Calculated properties

[r2SCAN with HSE06's shift] melt-quenched amorphous Ga2O3–SnO2–WO3–HfO2 (33.3 mol% Ga2O3, 36 mol% SnO2, 18.7 mol% WO3, 12 mol% HfO2) (remark: a learned potential made the glass): computed Tauc optical gap = 3.88 eV, refractive index at a wavelength of 633 nm = 2.001
[r2SCAN+rVV10] melt-quenched amorphous In12Ge11Te77 (at.%) (remark: a learned potential made the glass): density (d) = 5.695 g/cm³, modulus of elasticity in tension = 22.5 GPa, average coordination number = 2.75, average bond distance = 2.806 Å, ΔEf = -0.0327 eV atom⁻¹